Simulation summary

## Ni2PtCoFe2 in No. 99
LDA results
net moment: 1.4 μB/atom